First-principles data

At the r2SCAN meta-GGA level, a neutral Mg vacancy (next to 3 In, 7 Mg and 3 Zn) in Mg3ZnIn in C2/m (30-atom cell) shows an average nearest-neighbor outward relaxation at the defect site of -0.019 Å and a largest displacement magnitude among host-lattice atoms of 0.261 Å.
According to r2SCAN meta-GGA, the point defect V_Al⁰ (site 2 of 4) in Al2BP3 in Cm, no. 8 (supercell of 72 atoms) has an average nearest-neighbor outward relaxation at the defect site of -0.217 Å and a largest displacement magnitude among host-lattice atoms of 0.779 Å.